Simulation summary

CHCHCCH* → CHCHCC* + H* on Cu(111) | optB88-vdW//rev-vdW-DF2 (remark: the same calculation in rev-vdW-DF2 missed its lab check) | activation barrier from the adsorbed reactant: 1.35 eV
bare Ru(0001) slab, tetrakis(dimethylamido)hafnium adsorbed on a full inhibitor layer of hexafluoroacetylacetone (enol) (bound by Hhfac → C5HO2F6* + ½ H2; 2.5 per nm²), less one molecule per cell,, 1.57 nm² cell | transition-state theory on rev-vdW-DF2//r2SCAN+rVV10 (remark: not checked against measurements; with estimated vibrations) | Arrhenius activation energy of molecular desorption (250 °C): 1.44 eV | log10 of the rate constant of molecular desorption in s⁻¹ (150 °C): 6.4 | log10 of the rate constant of molecular desorption in s⁻¹ (250 °C): 9.7 | log10 of the rate constant of molecular desorption in s⁻¹ (350 °C): 11.9
Si(100)(2×1)-Cl, one Cl atop each dimer atom, etch step (*Si)2(*SiCl)GeCl + HCl(g) → (*Si)2GeCl2 + *SiHCl (HCl breaking the Ge-Si dimer bond; Ge in place of the reacting Si atom), 1.18 nm² cell | RPBE//r2SCAN+rVV10 (remark: not checked against measurements) | adsorption energy before reaction (negative if bound): 0.03 eV | reaction energy (from the separated reactants to the product): 1.19 eV
NO on dehydrated amorphous SiO2 with strained, exposed Si and 1.4 free OH/nm², coverage 0.69 per nm², intact | r2SCAN+rVV10 (remark: one small patch, and a learned potential made the glass; the surface is metastable, as it has a lower form) | deformation energy of the surface: 0.01 eV | deformation energy of the adsorbate: 0.00 eV | interaction energy of the deformed adsorbate and surface: -0.27 eV | nonlocal dispersion term of the adsorption energy: -0.13 eV | zero-point energy change on adsorption: 0.03 eV | highest harmonic wavenumber of the adsorbate: 1956 cm-1
a-HfO2 (6.7 OH/nm²), reaction [C6H6N]* + MoCl5 → Cl* + [C6H6N]MoCl4 at a full inhibitor layer of aniline (bound by aniline + OH* → C6H6N* + H2O; 4.2 per nm²), less one molecule per cell,, 1.19 nm² cell | r2SCAN+rVV10 (remark: not checked against measurements; in the adsorbed product the ligand only bridges to the surface; one patch of a glass that a learned potential made) | reaction energy (from the separated reactants to the adsorbed products): -1.18 eV
bare W(110) slab, trichloro(cyclopentadienyl)hafnium adsorbed on a full inhibitor layer of aniline (bound by aniline → C6H6N* + ½ H2; 2.0 per nm²), 1.48 nm² cell | transition-state theory on rev-vdW-DF2//r2SCAN+rVV10 (remark: not checked against measurements; the adsorbed precursor has a lower state, perhaps behind a barrier; with estimated vibrations) | Arrhenius activation energy of molecular desorption (250 °C): 0.75 eV | log10 of the rate constant of molecular desorption in s⁻¹ (150 °C): 9.7 | log10 of the rate constant of molecular desorption in s⁻¹ (250 °C): 11.4 | log10 of the rate constant of molecular desorption in s⁻¹ (350 °C): 12.6
In-Ga-Zn oxide (amorphous, 10:1:1 metal atomic ratio), In atom (bonded to 6 O; 3.42 Å from the defect) at an O vacancy holding one H (charge +1; as H on metal; the missing O was bonded to 4 In; nearest metals In at 2.2 Å, In at 2.2 Å, In at 2.3 Å, In at 2.3 Å and In at 3.4 Å) | r²SCAN (remark: not checked against measurements; a learned potential made the glass; without the cell's charged background, about 0.2 eV higher per unit of positive charge; with the core hole its sign may differ) | initial-state In 1s binding-energy shift (relative to its element's mean in the defect-free film): 0.14 eV | initial-state In 1s binding-energy shift (relative to the same atom without the defect): 0.02 eV
bare TiN(100), Cl atom (in Cl3Si; bonded to Si) of reacted SiCl4 (split into Cl3Si (on Ti) and Cl (on Ti)), coverage 0.86 per nm² | r2SCAN ΔSCF on r2SCAN+rVV10 geometries (remark: not checked against measurements; other products may be lower) | initial-state part of the Cl 2p3/2 shift (relative to Cl bonded to Si in gaseous SiCl4, after adding the adsorbate-free surface's work function): -2.23 eV
a-InGaZnO4 (cooling rate 270 K/ps), Ga atom (neighbours O at 1.86, 1.91, 1.96 and 2.01 Å; H at 1.71 Å; nearest metal Ga at 3.01 Å; 1.71 Å from the defect) at an O vacancy holding one H (charge +1; as H on metal; the missing O was bonded to 2 In and 2 Ga; nearest metals Ga at 1.8 Å, In at 2.1 Å, Ga at 2.3 Å, In at 2.5 Å and In at 3.6 Å) | LAK on r2SCAN geometries (remark: such values missed their lab check; a learned potential made the glass) | quadrupole coupling C_Q of ⁷¹Ga: 14.8 MHz | field-gradient asymmetry η: 0.76
Al(CH3)2I* on Al-terminated Al3Ti(110) | rev-vdW-DF2 (remark: an adsorbate has partly split; some starts fell apart, so it may be short-lived) | zero-point energy change on adsorption: 0 eV | net Bader charge on the adsorbate: -0.66 e | work function change on adsorption (one adsorbate per 1.4 nm²): 0.26 eV | highest harmonic wavenumber of the adsorbate: 2990 cm-1
gas-phase negative ion formation via e⁻ + TiCl3(OAc) → TiCl2(OAc) + Cl⁻ | B2GP-PLYP-D3(BJ)//ωB97X-D3(BJ) (remark: not checked against measurements) | thermochemical threshold energy at 0 K: -0.11 eV
gas-phase dissociation SiH(OEt)2 → SiH(OEt) + OEt | CCSD(T)//ωB97X-D3(BJ) (remark: not checked against measurements; a structure keeps a stray imaginary mode) | bond dissociation energy at 0 K: 3.32 eV
an adlayer of PhEt on Mo(110), 1.12 nm² cell, PhEt: ethylbenzene | rev-vdW-DF2 (remark: a forced packing, past saturation) | work function (3.6 per nm²): 3.23 eV | mean Bader charge per adsorbate (3.6 per nm²): -1.13 e
monoclinic ZrO2 (P21/c), Rh on Zr's site | HSE | distance from the Rh atom to its nearest neighbour, O (charge +3): 1.81 Å | displacement of the Rh atom from the lattice site (charge +3): 0.43 Å | distance from the Rh atom to its nearest neighbour, O (charge +1): 1.82 Å | displacement of the Rh atom from the lattice site (charge +1): 0.31 Å | distance from the Rh atom to its nearest neighbour, O (charge 0): 1.91 Å | displacement of the Rh atom from the lattice site (charge 0): 0.25 Å
Si-terminated TaSi2(10-12) with an adlayer of CH3C, 1.53 nm² cell | rev-vdW-DF2 (remark: the surface itself rearranges) | work function (7.9 per nm²): 3.68 eV | mean Bader charge per adsorbate (7.9 per nm²): -1.60 e | work function (8.5 per nm²): 3.66 eV | mean Bader charge per adsorbate (8.5 per nm²): -1.53 e | work function (9.8 per nm²): 3.66 eV | mean Bader charge per adsorbate (9.8 per nm²): -1.61 e
β-Si3N4 (P63/m), Mg on Si's site next to a vacancy of N, charge +1, Cs symmetry, local vibrational mode: the 2nd highest of 2, mostly of atoms other than the defect's Mg | HSE06 at r2SCAN's lattice (remark: may lie within the host's longitudinal optical band) | harmonic wavenumber: 1192 cm-1